Formula; System; Functional; Remark; Ta–N bond length of the newly formed bond in the product [angstrom]
non-crystalline Si3N4 with 4.3 surface NH2 and 4.3 surface NH per square nanometer; reaction N-H* + Ta(NMe2)5 → N-Ta(NMe2)4* + HNMe2 (Ta(NMe2)5 = pentakis(dimethylamido)tantalum), 1.16 nm² cell; r2SCAN+rVV10; "its edge-sharing tetrahedra may be unusually reactive; one patch of a glass that a learned potential made; the slab has a lower form"; 2.10